* Al2Si2SbP (space group #7), SL with (m, n) = (2, 2): HSE06 hole effective mass (harmonic mean over directions) 0.314 m_0
* Ti-Ag-Au compound Ti2AgAu (space group #25), SL with (m, n) = (1, 1): EAM (force field) elastic-constant Debye temperature TD 230.9 K
* cadmium(II) bromide (CdBr2), two-dimensional crystal, bilayer, 0° twist, Br over deeper-lying Br: HSE06@PBE computed lowest direct bandgap 4.177 eV
* Hf2Ti2In (space group Pmmm), 1 + 1 superlattice: v2-sregTM electronic DOS in a window of about ±0.4 eV centered on the Fermi energy 1.180 states/eV per atom
* In3Ga3P4As2 (space group C222), 1 + 1 superlattice: evGW@r²SCAN computed E_gap 1.5 eV
* A15 Ta3Ge: PET-MAD-S 1.6 (machine-learned potential) cell volume per atom 17 Å³/atom
* Nb-Co-Cu compound NbCo4Cu (space group #216): PBEsol+DMFT largest local d moment surviving at long times in the paramagnet 0.442 μB, largest instantaneous d-electron local moment 1.758 μB, ratio of the quasiparticle effective mass to the band mass 1.733
* V-Cr-Pt compound VCrPt2 (space group #123), SL with (m, n) = (1, 1): PBEsol electronic DOS in a window of about ±0.4 eV centered on the Fermi energy 1.053 states/eV per atom, degree of spin polarisation around EF 14.64 %, highest spin moment of any atom 0.504 μB
* SrCaAg2P2 (space group P-3m1): r2SCAN computed E_gap 0.5 eV
* Mn-Nb-Co compound MnNbCo4 (space group #216), SL with (m, n) = (1, 1): OFR2 net magnetization 1.4 Bohr magnetons per atom
* Mn-Co-Ga compound MnCo3Ga2 (space group #65): PET-OMat-S (machine-learned potential) E_f -0.2 eV per atom
* Pd5Pt5Ru2 (space group Pmmm), 1 + 1 superlattice: SevenNet-0 (machine-learned potential) E_f 0.1 eV per atom